First-principles data

Task: estimate the r2SCAN+rVV10 result for C13H12CrO5 [P-1].
Answer: Vzz at the Cr nucleus 3.33 ×10²¹ V/m², Cr-site field-gradient asymmetry parameter 0.33, unsigned quadrupole coupling constant (QCC) of Cr 12.1 MHz and highest nuclear quadrupole resonance frequency of chromium 6.14 MHz

Task: estimate the r2SCAN+rVV10 result for ordered AgTe0.5Se0.5 [Cm, monoclinic].
Answer: Vzz at the Te nucleus 67.6 ×10²¹ V/m², Te-site field-gradient asymmetry parameter 0.12, Vzz at the Se nucleus 33.5 ×10²¹ V/m² and Se-site field-gradient asymmetry parameter 0.06

Q: What does DFT (r2SCAN) give for Mg1 Ni2 Sn1 [P63/mmc, hexagonal]?
A: The Vzz at the Mg nucleus is -0.94 ×10²¹ V/m², the Mg-site field-gradient asymmetry parameter is 0.00, the unsigned quadrupole coupling constant (QCC) of Mg is 4.53 MHz, the highest nuclear quadrupole resonance frequency of magnesium is 1.36 MHz, the Vzz at the Ni nucleus is -2.90 ×10²¹ V/m² and the Ni-site field-gradient asymmetry parameter is 0.00.

Task: estimate the r2SCAN+rVV10 result for Cs2 Mn1 Pu2 Se6 [C2/m, monoclinic].
Answer: Vzz at the Cs nucleus -12.8 ×10²¹ V/m², Cs-site field-gradient asymmetry parameter 0.01, unsigned quadrupole coupling constant (QCC) of Cs 1.06 MHz, highest nuclear quadrupole resonance frequency of cesium 0.227 MHz, Vzz at the Mn nucleus 0.50 ×10²¹ V/m² and Mn-site field-gradient asymmetry parameter 0.48

Task: estimate the DFT (r2SCAN) result for Ir4 Rh1 W1 [Cmmm, orthorhombic].
Answer: Vzz at the W nucleus 8.04 ×10²¹ V/m², W-site field-gradient asymmetry parameter 0.57, Vzz at the Rh nucleus -1.28 ×10²¹ V/m² and Rh-site field-gradient asymmetry parameter 0.78

Q: What does r2SCAN+rVV10 give for F1 Rb1 Se2 Th1 [P21/m, monoclinic]?
A: The Vzz at the Rb nucleus is -1.71 ×10²¹ V/m², the Rb-site field-gradient asymmetry parameter is 0.97, the unsigned quadrupole coupling constant (QCC) of Rb is 5.51 MHz, the highest nuclear quadrupole resonance frequency of rubidium is 3.15 MHz, the Vzz at the Th nucleus is -18.1 ×10²¹ V/m² and the Th-site field-gradient asymmetry parameter is 0.99.

Task: estimate the DFT (r2SCAN) result for Am1 O6 Pd1 Sr2 [P21/c, monoclinic].
Answer: Vzz at the Sr nucleus -4.42 ×10²¹ V/m², Sr-site field-gradient asymmetry parameter 0.49, unsigned quadrupole coupling constant (QCC) of Sr 32.6 MHz and highest nuclear quadrupole resonance frequency of strontium 5.32 MHz

Q: What does r2SCAN+rVV10 give for Au1 Cl3 Cs1 [Pm-3m, cubic]?
A: The Vzz at the Cs nucleus is 0.00 ×10²¹ V/m², the Vzz at the Au nucleus is 0.00 ×10²¹ V/m², the Vzz at the Cl nucleus is 24.9 ×10²¹ V/m², the Cl-site field-gradient asymmetry parameter is 0.00, the unsigned quadrupole coupling constant (QCC) of Cl is 49.1 MHz and the highest nuclear quadrupole resonance frequency of chlorine is 24.6 MHz.